{"compound": "NbMn2Ga5", "space_group": "I4/mmm", "method": "r2SCAN+SOC", "orbital contribution to the Mn magnetic moment with spins oriented along the c axis [μ_B]": 0.019, "Mn orbital magnetic moment (spin quantization axis along a) [μ_B]": 0.015}